## SnBiAs2 (space group R3m)
rVV10 results
lowest optical phonon frequency at Γ (imaginary shown as negative): 24.86 cm-1

## CO2 (space group P42/mnm, no. 136), under 3 GPa pressure
SevenNet-0+D3(BJ) (machine-learned potential) results
lowest optical phonon frequency at Γ (imaginary shown as negative): 122.3 cm-1

## Ta-Ir-Mg compound Ta4IrMg3 (space group Pmmm, no. 47)
DFT (PBEsol) results
remark: doubtful: it relaxed to a cell whose proportions differ from the given one's by over 8%
lowest optical phonon frequency at Γ (imaginary shown as negative): 55.97 cm-1

## Mn-Fe-Pt compound MnFe5Pt6 (space group Cmmm, no. 65)
SevenNet-0 (machine-learned potential) results
remark: not the ground state
lowest optical phonon frequency at Γ (imaginary shown as negative): -60.72 cm-1

## strontium oxide SrO4 (space group C2/c, no. 15)
SevenNet-l3i5 (machine-learned potential) results
lowest optical phonon frequency at Γ (imaginary shown as negative): 70.88 cm-1

## Hg2Zn3STe4 (space group R3m, no. 160)
PET-OMat-S (machine-learned potential) results
lowest optical phonon frequency at Γ (imaginary shown as negative): 18.64 cm-1

## Cu-Ni-Sn compound Cu2NiSn (space group P4/mmm, no. 123)
DFT (PBEsol) results
lowest optical phonon frequency at Γ (imaginary shown as negative): 123.6 cm-1

## zirconium titanium tin sulfide ZrTi2SnS8 (space group P2, no. 3)
GFN1-xTB (tight binding) results
remark: doubtful: it relaxed to a cell whose proportions differ from the given one's by over 8%
lowest optical phonon frequency at Γ (imaginary shown as negative): 72.50 cm-1

## Mg-Hf-Nb-Ag compound MgHfNbAg (space group P4mm, no. 99)
PET-MAD-S 1.6 (machine-learned potential) results
lowest optical phonon frequency at Γ (imaginary shown as negative): 84.85 cm-1

## Cd5S3Te2 (space group Imm2, no. 44)
Stillinger-Weber (force field) results
lowest optical phonon frequency at Γ (imaginary shown as negative): 54.52 cm-1

## HgZn3S2Se2 (space group R3m, no. 160)
SevenNet-0 (machine-learned potential) results
lowest optical phonon frequency at Γ (imaginary shown as negative): 32.34 cm-1

## Cd2SeTe (space group P-4m2, no. 115)
DFT (PBEsol) results
lowest optical phonon frequency at Γ (imaginary shown as negative): 37.48 cm-1

## C3H5N5 (space group P21/c), at 4 GPa
r2SCAN+D3(BJ) results
lowest optical phonon frequency at Γ (imaginary shown as negative): 39.84 cm-1

## Sr2AuAl (space group Amm2)
MACE-MPA-0 (machine-learned potential) results
lowest optical phonon frequency at Γ (imaginary shown as negative): 54.35 cm-1

## KYHfTiO6 (space group F-43m)
MACE-MPA-0 (machine-learned potential) results
lowest optical phonon frequency at Γ (imaginary shown as negative): -267.4 cm-1

## silver cobalt rhodium fluoride AgCoRhF6 (space group P312, no. 149)
PET-OMat-S (machine-learned potential) results
lowest optical phonon frequency at Γ (imaginary shown as negative): 86.56 cm-1

## GeSiO4 (space group Cmmm)
r2SCAN meta-GGA results
lowest optical phonon frequency at Γ (imaginary shown as negative): 195.7 cm-1
average electronic part of the relative permittivity: 3.608
n_avg (long-wavelength limit, mean over directions): 1.899

## Nb-Co-Bi compound Nb3CoBi (space group P21/m, no. 11)
DFT (PBEsol) results
lowest optical phonon frequency at Γ (imaginary shown as negative): 68.20 cm-1

## Pt-Ni-Bi compound Pt6NiBi (space group P4/mmm, no. 123)
r2SCAN meta-GGA results
remark: doubtful: the run may have ended in a false, metastable or unconverged electronic or spin state
lowest optical phonon frequency at Γ (imaginary shown as negative): -154.8 cm-1

## Pb3Cr3STe5 (space group Cm, no. 8)
PET-OMat-S (machine-learned potential) results
lowest optical phonon frequency at Γ (imaginary shown as negative): 23.10 cm-1

## VNb (space group Pmm2)
HISS results
remark: doubtful: it relaxed to a cell whose proportions differ from the given one's by over 8%
lowest optical phonon frequency at Γ (imaginary shown as negative): 59.22 cm-1

## Mo-Rh-Pt compound Mo2RhPt (space group Cmmm, no. 65)
MACE-MPA-0 (machine-learned potential) results
lowest optical phonon frequency at Γ (imaginary shown as negative): 50.56 cm-1

## Sn5STe4 (space group C2/m, no. 12)
PET-MAD-S 1.6 (machine-learned potential) results
lowest optical phonon frequency at Γ (imaginary shown as negative): -59.38 cm-1

## ZnCd2Se2Te (space group I-4m2, no. 119)
DFT (PBEsol) results
lowest optical phonon frequency at Γ (imaginary shown as negative): 36.59 cm-1

## Hf-Cu compound Hf3Cu (space group P4/mmm, no. 123)
SevenNet-0 (machine-learned potential) results
lowest optical phonon frequency at Γ (imaginary shown as negative): 74.29 cm-1

## Mg2CdZnO4 (space group P3m1), +2.4% biaxial strain in the (0001) plane
DFT (PBEsol) results
lowest optical phonon frequency at Γ (imaginary shown as negative): 55.15 cm-1

## rock-salt LuBi (space group Fm-3m), -1% uniaxial strain along [001]
PET-OMAD-S (machine-learned potential) results
lowest optical phonon frequency at Γ (imaginary shown as negative): 95.88 cm-1

## lithium lutetium nickel germanide LiLuNiGe (space group F-43m, no. 216)
MACE-MPA-0 (machine-learned potential) results
lowest optical phonon frequency at Γ (imaginary shown as negative): 159.1 cm-1

## Rh4CoAl5 (space group P4/mmm)
DFT (PBEsol) results
lowest optical phonon frequency at Γ (imaginary shown as negative): 82.30 cm-1

## Ir3Se2Te4 (space group C2/m, no. 12)
DFT (PBEsol) results
lowest optical phonon frequency at Γ (imaginary shown as negative): 65.46 cm-1

## Y-Ni-Ga compound Y4Ni4Ga (space group C2/m, no. 12)
DFT (PBEsol) results
lowest optical phonon frequency at Γ (imaginary shown as negative): 83.10 cm-1

## antiperovskite InLa3N (space group Pm-3m, no. 221), under biaxial strain of +3% in the (001) plane
r2SCAN meta-GGA results
lowest optical phonon frequency at Γ (imaginary shown as negative): 73.01 cm-1